Computed values

Compound	Space group	Functional	Density of states within about 0.2 eV of the Fermi level [states/eV per atom]
V6MoW3	Amm2	HISS	0.755
AuTeH	P-1, no. 2	rev-vdW-DF2	0.105